Computed values

Zr6In4AlGa intermetallic (I4/mmm) was studied in r2SCAN meta-GGA, where its N(E) within ~0.4 eV of EF equals 0.625 states/eV per atom, its G_VRH equals 55.19 GPa, its E_VRH equals 140.4 GPa, its ΔH_mix relative to Zr3In2Al (P4/mmm) and Zr3In2Ga (P4/mmm) equals 3.025 meV per atom, its Poisson's ratio (Hill) equals 0.272 and its longitudinal wave speed cL in a polycrystal equals 4.919 km s⁻¹.
Nb4W2Mo3 (P-3m1) was studied in BLYP (remark: doubtful: the average over energy may be far from the value at the Fermi level itself, and can even change the other way), where its N(E) within ~0.4 eV of EF equals 0.572 states/eV per atom.
TaMo3 intermetallic (Immm) was studied in optPBE-vdW, where its N(E) within ~0.4 eV of EF equals 0.532 states/eV per atom.
Silver at the aluminum position (Ag_Al) (site 1 of 2) in D022 tantalum trialuminide (I4/mmm) (1 out of 27) was studied in r2SCAN meta-GGA, where its N(E) within ~0.4 eV of EF equals 0.226 states/eV per atom.
AgSnGeSe4 (C2) was studied in DFT-LDA, where its N(E) within ~0.4 eV of EF equals 0.362 states/eV per atom.
A neutral oxygen vacancy (V_O) in BaW4O12 (barium tungsten oxide) (Im-3m) (calculated in a cell of 34 atoms) was studied in DFT (PBEsol), where its N(E) within ~0.4 eV of EF equals 0.250 states/eV per atom.
Within TM, Mg3Zr2 intermetallic (R-3m) is found to have a N(E) within ~0.4 eV of EF of 0.771 states/eV per atom.
FePt2Ni intermetallic (P4mm) was studied in DFT (PBEsol), where its N(E) within ~0.4 eV of EF equals 1.161 states/eV per atom, its spin polarization near the Fermi level equals -25.81 % and its largest local spin magnetic moment μ_spin equals 2.853 μ_B.
A neutral Ni vacancy (11-fold site) in ScNi6P4 (P-6m2) (33-atom cell) was studied in HISS, where its N(E) within ~0.4 eV of EF equals 0.267 states/eV per atom.
Within DFT-LDA, IrCoNi2Al4 intermetallic (R-3m) is found to have a N(E) within ~0.4 eV of EF of 0.561 states/eV per atom and a largest local spin magnetic moment μ_spin of 0.000 μ_B.
Bromine at the carbon position (Br_C) in rock-salt hafnium(IV) carbide (1 out of 16) was studied in HSE06 hybrid DFT, where its N(E) within ~0.4 eV of EF equals 0.161 states/eV per atom.
La2YSb2 (lanthanum yttrium antimonide) (P4/mbm) was studied in SG4, where its N(E) within ~0.4 eV of EF equals 0.921 states/eV per atom.